{"compound": "CoTmC", "space_group": "P4_2/mmc", "method": "DFT (r2SCAN)", "largest spin moment within a sphere without 4f moments [μB]": 1.31, "best other order less best altermagnet [meV per magnetic atom]": -136}
{"compound": "Fe3Tb4B6", "space_group": "C2/m", "method": "DFT (r2SCAN)", "largest spin moment within a sphere without 4f moments [μB]": 3.01}
{"compound": "OsSm3O7", "space_group": "Cmcm", "method": "DFT (r2SCAN)", "largest spin moment within a sphere without 4f moments [μB]": 1.31, "best other order less best altermagnet [meV per magnetic atom]": -3.2}
{"compound": "Mn12Tm", "space_group": "I-4m2", "method": "DFT (r2SCAN)", "largest spin moment within a sphere without 4f moments [μB]": 3.77, "best other order less best altermagnet [meV per magnetic atom]": -21}
{"compound": "IrPr2NaO6", "space_group": "P2_1/c", "method": "DFT (r2SCAN)", "largest spin moment within a sphere without 4f moments [μB]": 0.83, "best other order less best altermagnet [meV per magnetic atom]": -12}